DFT results

With HSE06 hybrid DFT, we obtain for Ca4GdO(BO3)3 (Cm) (on the r2SCAN+D4 structure) (remark: on the structure from r²SCAN+D4) an electronic contribution to the dielectric constant of 2.92.
Calculations on inverse spinel CuFe₂O₄ (Imma, no. 74) with HSE06 hybrid DFT yield an electronic contribution to the dielectric constant of 5.45.